{"formula": "AlH3(N(CH3)3) adsorbed on Al/Sc-terminated Al3Sc(111) precovered with 7.7 Br per nm²", "case": "1.16 nm² cell", "xc": "rev-vdW-DF2", "remark": "an adsorbed state may be short-lived; only a state on top of the layer, and a chemisorbed one may have been missed; it may split as it lands", "Bader charge on the adsorbate (net) [e]": 0.01, "adsorbate-induced work function change [eV]": -0.01, "highest unscaled harmonic adsorbate frequency ω_max [1/cm]": 3051}
{"formula": "a-In2O3 with interstitial O", "xc": "r2SCAN", "remark": "a learned potential made the glass; not checked against measurements; it may sooner change its charge at most sites; a lower hop is often missed", "standard deviation over sites of the lowest single-hop barrier (charge -2, the spare oxide ion moves on) [eV]": 0.38, "standard deviation over sites of the lowest single-hop barrier (charge 0, the O-O bond passes to another pair of O) [eV]": 0.19}
{"formula": "reaction of gaseous TiBr4 with 3 SiH3CH3(g) to give solid TiSi, 2 SiBr2(g), 3 H2(g) and 3 CH4(g)", "xc": "ωB97M(2) with measured sublimation enthalpies and rev-vdW-DF2's formation energy of the solid", "remark": "the same calculation in ωB97M-V missed its lab check", "enthalpy of reaction at 298 K [eV]": 1.98}
{"formula": "rock salt PbSe", "sg": "Fm-3m, #225", "case": "P interstitial", "xc": "G0W0 from r2SCAN + r2SCAN+rVV10 relaxation energies", "remark": "a lower state may be missing; spin-orbit coupling matters here, and is left out; not converged with the cell's size; not checked against measurements", "E(0/-) - E_VBM [eV]": 0.36}
{"formula": "Ge-centred dangling bond with O₂Ge back-bonds near the interface of GeO2 on Ge(001), model #2", "case": "1.1 Å into the amorphous GeO2 from interface 1, total charge 0, reaction: Ge• + HCl → Ge-Cl + H", "xc": "LC-ωPBE", "remark": "one path at one site in one model; the released atom ends up bonded, not free; may include a change elsewhere in the stack; not checked against measurements", "ETS relative to neutral DB + HCl(g) [eV]": 0.78}
{"formula": "(101)-oriented alpha-cristobalite SiO2 with a silanol number of 4.9 OH/nm2 (all single silanols)", "case": "reaction O-B(OEt)2* + H2O → O-B(OH)(OEt)* + EtOH (co-reactant's ligand exchange; following O-H* + B(OEt)3 → O-B(OEt)2* + EtOH; the grafted B is bonded to one O of the surface), cell area 1.63 nm²", "xc": "transition-state theory on RPBE//r2SCAN+rVV10", "remark": "r2SCAN+rVV10 missed its lab check on barriers", "log_10 k(300 °C) for barrier crossing by the adsorbed reactant (k in s⁻¹)": 4.7, "log_10 k(400 °C) for barrier crossing by the adsorbed reactant (k in s⁻¹)": 5.7}
{"formula": "(001) facet of SnF4", "case": "reaction SnH4* → Sn vacancy + SnH4(g) at a top Sn atom (originally bonded to 6 F), 1.65 nm² supercell", "xc": "ωB97M-V//r2SCAN+rVV10", "remark": "not checked against measurements; a state may be metastable", "energy required for desorption of the etch product [eV]": 2.57}
{"formula": "ferroelectric Pca2_1 Hf0.5Zr0.5O2(001) film sandwiched between Ta-terminated TaN(111) electrodes under short-circuit conditions", "case": "single-domain ordered alloy with 8 cation layers, abrupt contacts to rock-salt TaN strained to the film's lattice, zero of polarization at cubic fluorite, polarized toward the top contact, where 1/2 N is added per outermost cation", "xc": "r2SCAN+rVV10", "remark": "not checked against measurements; an electrode reconstructed; the film became distorted at an interface", "mid-film out-of-plane polarization as a fraction of the bulk value [%]": 100}
{"formula": "V_N–2H complex near the interface of Si3N4 on the polar GaN faces", "case": "6.0 Å deep in GaN, interface 2, N-face (000-1) GaN/Si3N4", "xc": "HSE06", "remark": "one site in one model; not checked against measurements", "passivation energy gain relative to 2 free H atoms (positive = bound), for charge +1 both with and without the added atoms [eV]": 4.08, "passivation energy gain relative to 2 free H atoms (positive = bound), for charge 0 both with and without the added atoms [eV]": 3.80, "passivation energy gain relative to 2 free H atoms (positive = bound), for charge -1 both with and without the added atoms [eV]": 4.00, "binding energy relative to 2 free H atoms (positive if bound), Fermi level at the CBM of GaN [eV]": 4.00}
{"formula": "Si(111):H (1 H per top Si) + 5.2 HCl/nm²", "case": "recoil ejection of SiHCl2 from the surface, individual trajectory after a 4.954 eV surface-normal kick toward the vacuum on SiHCl2 as a whole, linked to the slab by 1 Si–Si bond, its Si located 2.82 Å below the uppermost atom, 1.15 nm² cell at 0 K", "xc": "r2SCAN molecular dynamics", "SiHCl2 kinetic energy perpendicular to the surface at 346.19 fs [eV]": 0.08, "SiHCl2 kinetic energy perpendicular to the surface at 477.92 fs [eV]": 0.07}
{"formula": "rutile (O2Ti)", "case": "substitutional Cr impurity at the Ti site, total magnetic moment 1 μB for q = +1 and 2 μB for q = 0", "xc": "HSE06", "remark": "depends on the cell's size; such values missed their lab check", "full width at half maximum of the emission band at 0 K for electron capture at charge +1 [eV]": 0.50}
{"formula": "initially bare NbN(100) after substitution of 5.2 N per nm², each by 3 Cl", "case": "0.78 nm² supercell", "xc": "r2SCAN+rVV10", "remark": "a rebuilt layer, which a real surface needn't reach; from a provisional projection; the slab may be too thin", "⟨ICOHP⟩ of intact Nb–N back bonds before modification (lifted surface Nb bearing 4 added Cl) [eV]": -3.66, "ICOHP_avg of retained Nb–N back bonds following the modification step (lifted surface Nb coordinated by 4 introduced Cl) [eV]": -4.73}
{"formula": "gaseous AsH2Cl", "case": "name: chloroarsine", "xc": "binary-encounter-Bethe (BEB) theory on Hartree-Fock orbitals with an ωB97M-V threshold", "remark": "this method missed its lab check", "maximum total ionisation cross section by electron impact [Å²]": 7.82}
{"formula": "gaseous C5F10O", "case": "name: perfluoro(3-methyl-2-butanone)", "xc": "binary-encounter-Bethe (BEB) theory on G0W0 levels//ωB97X-D3(BJ)", "remark": "not checked against measurements", "peak position of the electron-impact ionization cross section [eV]": 118}
{"formula": "amorphous In-Ga-Zn-O (In:Ga:Zn = 1:3:6)", "case": "O atom (bonded to 1 In and 3 Zn; 3.18 Å from the defect) at interstitial H (charge -1; as a hydroxyl; nearest metals Zn at 2.3 Å, Zn at 2.3 Å, Zn at 2.6 Å, Zn at 2.7 Å and In at 2.8 Å)", "xc": "r2SCAN", "remark": "not checked against measurements; a learned potential made the glass; metals trap two of the electrons, and in HSE06 such forms are almost never as stable as charge +1; without the cell's charged background, about 0.2 eV higher per unit of positive charge; with the core hole its sign may differ", "initial-state contribution to the O 1s binding energy shift from the average over O atoms in the defect-free film [eV]": -0.22, "initial-state O 1s core-level binding energy shift relative to the same atom in the defect-free structure [eV]": -0.33}
{"formula": "InN:O (P6₃mc) with [O] = 8.9×10²⁰ cm⁻³ (2.78% of N sites)", "case": "regular array of uncharged dopant atoms, r2SCAN-optimized cell of the undoped host, site point group 3m", "xc": "r2SCAN", "remark": "not checked against measurements", "mean bond distance between the oxygen atom and its first neighbours [Å]": 2.232, "minimum nearest-neighbor bond length d_min of O [Å]": 2.229, "longest bond distance from O to its first coordination shell [Å]": 2.239, "O off-center displacement [Å]": 0.01, "average nearest-neighbor distance of the replaced atom in the undoped crystal [Å]": 2.163}